Calculated properties

[rev-vdW-DF2] H2/Mo(110) adsorption system: smallest bond length between H of the adsorbate and Mo of the surface = 1.90 Å, hydrogen–hydrogen bond length in the adsorbate = 0.87 Å